A surface F atom (bonded to 3 Zr; 1.5 Å below the surface's top heavy atom; one of 3 alike) of ZrO2(-111) (monoclinic, fluorinated, F coverage 18.0 nm⁻²) was studied in r²SCAN+rVV10 (remark: the surface is metastable, as it has a lower form), where its shortest F-Zr bond distance equals 2.07 Å and its longest F–Zr bond length equals 2.41 Å.